Simulation summary

* hexagonal TiReS4 (space group P-6m2), same cell size and shape as WReS4: GGA-PBE DOS near E_F (about ±0.2 eV) 0.683 states/eV per atom, spin polarisation of the electronic states near the Fermi level 31.86 %, max. atomic spin moment m_s 0.481 μB
* MnAu (space group Pm-3m): PBE+SOC (remark: not the ground state) DOS near E_F (about ±0.2 eV) 0.612 states/eV per atom, average Fermi velocity 5.284 10⁵ m/s, max. atomic spin moment m_s 3.756 μB; vs measured: MnAu (phase not stated): ordered moment = 4.6 μB (for Mn, neutron diffraction)
* BaNiSTe (space group Pmm2): DFT-LDA (remark: doubtful: the average over energy may be far from the value at the Fermi level itself, and can even change the other way) DOS near E_F (about ±0.2 eV) 0.600 states/eV per atom
* Sn2Cd2S3Te, two-dimensional structure, same cell size and shape as Sn2Ge2S3Te: rev-vdW-DF2 DOS near E_F (about ±0.2 eV) 0.136 states/eV per atom
* NiAs-type TiSb (space group P63/mmc), +2% uniaxial strain along [0001]: AM05 DOS near E_F (about ±0.2 eV) 0.933 states/eV per atom, average Fermi velocity 2.562 10⁵ m/s
* Heusler LiNi2Sn, biaxial ε_∥ = -2%, (110) plane: GGA-PBE DOS near E_F (about ±0.2 eV) 0.609 states/eV per atom, average Fermi velocity 5.312 10⁵ m/s, E(ε) − E(0) 6.970 meV per atom, mean in-plane stress (negative in compression) -4.267 GPa
* Mo2Zr2Se3Te5, two-dimensional structure: r²SCAN DOS near E_F (about ±0.2 eV) 0.594 states/eV per atom
* hexagonal MnFe3 (space group P-6m2): GGA-PBE DOS near E_F (about ±0.2 eV) 1.202 states/eV per atom, average Fermi velocity 3.203 10⁵ m/s
* hcp titanium: GGA-PBE DOS near E_F (about ±0.2 eV) 1.083 states/eV per atom, average Fermi velocity 2.581 10⁵ m/s
* rhombohedral Al2SbP (space group R-3m): TPSS DOS near E_F (about ±0.2 eV) 0.375 states/eV per atom, average Fermi velocity 8.716 10⁵ m/s
* rhombohedral In2GaAs2P5 (space group R3m): GGA-PBEsol DOS near E_F (about ±0.2 eV) 0.114 states/eV per atom
* cubic perovskite BaMoO3: WC DOS near E_F (about ±0.2 eV) 0.369 states/eV per atom
* Zr2CoNiIn (space group Cmmm), +0.75% biaxial strain in the (001) plane: GGA-PBEsol DOS near E_F (about ±0.2 eV) 0.669 states/eV per atom, E(ε) − E(0) 0.988 meV per atom, mean in-plane stress (negative in compression) 1.488 GPa
* BiRuAl2O6 (space group R3): GGA-PBE DOS near E_F (about ±0.2 eV) 0.447 states/eV per atom, spin polarisation of the electronic states near the Fermi level -97.36 %, max. atomic spin moment m_s 0.762 μB
* tetragonal Mg2Co3Fe3C2 (space group P-4m2): GGA-PBEsol DOS near E_F (about ±0.2 eV) 0.791 states/eV per atom, spin polarisation of the electronic states near the Fermi level -70.72 %, max. atomic spin moment m_s 1.458 μB
* orthorhombic W3MoRu2 (space group Amm2), P = 16 GPa: SCAN DOS near E_F (about ±0.2 eV) 0.721 states/eV per atom
* tetragonal LaIn2Sn (space group P4/mmm), same cell size and shape as LaSnPb2: GGA-PBE (remark: doubtful) DOS near E_F (about ±0.2 eV) 0.703 states/eV per atom, average Fermi velocity 4.941 10⁵ m/s
* rhombohedral ZrNbO4 (space group R-3m), under uniaxial strain of -2.25% in the [11-20] direction, other dimensions fixed: GGA-PBE DOS near E_F (about ±0.2 eV) 0.934 states/eV per atom, E(ε) − E(0) 5.920 meV per atom, σ_uniaxial (tensile > 0) -7.787 GPa
* orthorhombic Cd4SSe3 (space group Pmmm): GGA-PBEsol (remark: doubtful) DOS near E_F (about ±0.2 eV) 0.159 states/eV per atom
* TiIrO4 (space group Cmmm), +5.4% shear strain between [010] and [100]: PW91 DOS near E_F (about ±0.2 eV) 0.396 states/eV per atom, E(ε) − E(0) 3.130 meV per atom, shear stress τ 1.814 GPa
* rhombohedral ZrMoN2 (space group R-3m), under biaxial strain of +1.5% in the (0001) plane, other dimensions fixed: WC DOS near E_F (about ±0.2 eV) 0.571 states/eV per atom
* triclinic AgSnF6 (space group P-1): PW91 DOS near E_F (about ±0.2 eV) 0.605 states/eV per atom
* cubic SrSnNbTiO6 (space group F-43m), biaxial ε_∥ = -1.5%, (001) plane: GGA-PBE DOS near E_F (about ±0.2 eV) 0.260 states/eV per atom, E(ε) − E(0) 6.825 meV per atom, mean in-plane stress (negative in compression) -5.595 GPa
* rhombohedral In2TeP (space group R-3m): GGA-PBE DOS near E_F (about ±0.2 eV) 0.221 states/eV per atom, average Fermi velocity 11.06 10⁵ m/s
* cubic actinium dihydride (AcH2) (space group Fm-3m), ε_[111] = -2.25%, uniaxial: r²SCAN DOS near E_F (about ±0.2 eV) 0.286 states/eV per atom, average Fermi velocity 5.987 10⁵ m/s, E(ε) − E(0) 3.190 meV per atom, σ_uniaxial (tensile > 0) -2.627 GPa
* orthorhombic Hf2NbVSi4 (space group Pmmm): DFT-LDA DOS near E_F (about ±0.2 eV) 0.602 states/eV per atom
* cubic LuIn3 (space group Pm-3m): GGA-PBE DOS near E_F (about ±0.2 eV) 0.410 states/eV per atom, Hill shear modulus 24.20 GPa, Hill Young's modulus E_H 63.26 GPa, elastic stiffness coefficient c11 83.54 GPa, elastic stiffness coefficient c12 40.23 GPa, elastic stiffness coefficient c44 26.05 GPa
* PtCo5Si3 (space group Amm2): r²SCAN DOS near E_F (about ±0.2 eV) 0.504 states/eV per atom, spin polarisation of the electronic states near the Fermi level -65.58 %, max. atomic spin moment m_s 1.405 μB
* monoclinic HfZr2VN4 (space group C2/m): r²SCAN DOS near E_F (about ±0.2 eV) 0.204 states/eV per atom, spin polarisation of the electronic states near the Fermi level -39.48 %, max. atomic spin moment m_s 1.979 μB
* rhombohedral CaAg4PSb (space group R3m), same cell size and shape as SrAg4PSb: GGA-PBE DOS near E_F (about ±0.2 eV) 0.156 states/eV per atom
* monoclinic Ag2CuSn (space group Pm): GGA-PBE DOS near E_F (about ±0.2 eV) 0.272 states/eV per atom
* cubic La2CuZrS6 (space group Fm-3m): GGA-PBE DOS near E_F (about ±0.2 eV) 0.294 states/eV per atom